Computed values

1. gas-phase reaction SiF2(OH)2 → SiF(OH)2 + F: a collision-limit estimate on ωB97M-V//PBE0-D3(BJ) (remark: not checked against measurements) upper bound on log10(k∞/s⁻¹) at 200 °C -58.1, upper bound on log10(k∞/s⁻¹) at 300 °C -44.9, upper bound on log10(k∞/s⁻¹) at 400 °C -35.6
2. peroxide center from intrinsic hole trapping (q = +2) in amorphous indium-gallium-zinc oxide with a metal atom ratio of 1:3:2, on atoms within a few Å of an O site at the top of the valence band, originally bonded to Ga at 1.84 Å, Ga at 1.86 Å, Zn at 1.97 Å, Fermi level at the conduction band minimum, against the perfect film: DFT-r2SCAN (remark: a learned potential made the glass; not checked against measurements, and a related check on crystals missed; one site in one model; the holes would rather be in the valence band) formation energy in charge state +2 3.61 eV
3. gas-phase electron-impact dissociative ionization e + CH2Cl2 → CH2Cl⁺ + Cl + 2e: B2GP-PLYP-D3(BJ)//ωB97X-D3(BJ) (remark: this method's mean absolute error is over its lab check's limit) minimum energy thermochemically required for the reaction at 0 K 11.96 eV
4. the reaction MoH2(EtCp)2(g) + 9 CH3OH(g) → Mo(s) + 9 CO(g) + 14 CH4(g): ωB97M(2) with measured sublimation enthalpies (remark: the same calculation in ωB97M-V missed its lab check) 298 K reaction enthalpy -3.85 eV
5. NH/Ir(111) adsorption system: optB88-vdW//rev-vdW-DF2 (remark: the same calculation in rev-vdW-DF2 missed its lab check) formation energy with NH3(g) and H2(g) as reference states -0.19 eV
6. adsorbate-free GaAs(111)A in its (2×2) phase, neutral P atom on As's site, 1.66 nm² cell: HSE06-D3(BJ)//r2SCAN+rVV10 (remark: r2SCAN+rVV10 missed its lab check) segregation energy from the sixth atomic layer to the second atomic layer (a fourfold site) (negative if favourable) 0.11 eV, segregation energy from the sixth atomic layer to the second atomic layer (a threefold site) (negative if favourable) 0.19 eV, segregation energy to the 4th atomic layer from the 6th (negative = energetically favored) 0.04 eV
7. C(CHCH2)CH(O)CHCHCHCH ring adsorbed on Ru(10-15): rev-vdW-DF2 d_min(C–Ru), adsorbate C to surface Ru 2.13 Å, d_min(O–Ru), adsorbate O to surface Ru 2.03 Å, maximum C–C bond distance in the adsorbate 1.54 Å, internal C-O bond length of the adsorbate 1.42 Å
8. gaseous SiF4(NHMe2), name: (dimethylamine)tetrafluorosilicon: PBE0-D3(BJ)//ωB97X-D3(BJ) (remark: not checked against measurements; the ion is at best metastable; a dipole-bound anion wouldn't show in this basis) adiabatic electron affinity (anion is a weakly bound complex of fragments) -0.46 eV
9. tetragonal BaTiO3 (space group P4mm), Na on Ti's site, in the growth that favours it most, with chemical potentials relative to the elements of -1.91 eV for Na and -8.88 eV for Ti: r2SCAN with HSE06 band edges + a polaron self-interaction correction (remark: the perfect host is probably unstable at 0 K; not checked against measurements) formation energy at the VBM for charge state -2 4.63 eV
10. monoclinic hafnia (space group P2_1/c, #14), Si substituting for Hf next to an interstitial F atom (Si(Hf)–F(i)), charge -1, C1 symmetry, local vibrational mode: the highest of 4, shared by the defect's Si and F: DFT-r2SCAN (remark: its lab check passed, but had no case like this) ²⁸Si→³⁰Si isotope shift of the harmonic frequency for the defect's Si atom -16.5 cm^-1, harmonic wavenumber shift Δν for ¹⁸O-for-¹⁶O substitution at one oxygen atom 1.60 Å from the defect's silicon -5.7 cm^-1
11. gas-phase dipolar dissociation e⁻ + InCl2(NC4H8) → InCl(NC4H8)⁺ (ion–neutral complex) + Cl⁻ + e⁻, ligand: pyrrolidino: B2GP-PLYP-D3(BJ)//ωB97X-D3(BJ) (remark: not checked against measurements) minimum energy thermochemically required for the reaction at 0 K 4.94 eV
12. scandium trialuminide (space group Pm-3m, #221), isolated [111] nanowire with a diameter of 0.61 nm, made, 12 atoms per repeat, as Al9Sc3: PBEsol on rescaled r2SCAN geometries (remark: functionals differ widely on its moments) largest atomic moment, m_max 0.12 Bohr magnetons, minimum local magnetic moment (negative if antiparallel to the largest) 0.00 Bohr magnetons, sum of local magnetic moments per 12-atom cell 0.48 Bohr magnetons
13. O-site N in amorphous In-Ga mixed oxide ([In]:[Ga] = 1:1), mean over sites: HISS (remark: a learned potential made the glass; not checked against measurements, and a related check on crystals missed) energy change on filling the oxygen vacancy from ½N2 (charge 0 before and -1 after, Fermi level at the conduction band edge, negative if favourable) -0.32 eV, energy change on filling the oxygen vacancy from ½N2 (charge +2 before and -1 after, Fermi level at the conduction band edge, negative if favourable) -1.07 eV
14. isolated neutral P–Os atom pair, lowest electronic state found, relative to the separate atoms: scalar-relativistic MP2 (remark: not checked against measurements; lacks spin-orbit coupling, which matters here) energy relative to the separated atoms at R = 1.5 Å 5.962 eV, energy relative to the separated atoms at R = 1.6 Å 0.890 eV, energy relative to the separated atoms at R = 1.8 Å -3.040 eV, energy relative to the separated atoms at R = 2 Å -4.402 eV
15. gaseous GeCl3(NHMe), name: trichloro(methylamino)germane: r2SCAN-D4//ωB97X-D3(BJ) (remark: not checked against measurements) vertical ionisation energy (VIE) 9.55 eV, first adiabatic ionization energy 8.81 eV, electron affinity E(optimized neutral) − E(optimized anion) 1.59 eV, vertical photodetachment energy of the anion 3.26 eV
16. Zr-doped rutile TiO2 (4 Zr replacing Ti in 8 formula units), one quasi-random cell, stress-free, space group Cm, the ideal rutile cell's axes a ≤ b, single domain at 0 K and fixed strain: r2SCAN+rVV10 with PBEsol's Born charges and ε∞ (remark: this method missed its lab check; the cell is polar, so this may be a frozen ferroelectric's response; its symmetry isn't settled; undoped rutile TiO2 comes out much too soft) lower bound on the mean static permittivity 360, lower bound on the static permittivity along a 480, lower bound on the static permittivity along b 480, static dielectric tensor component εcc 133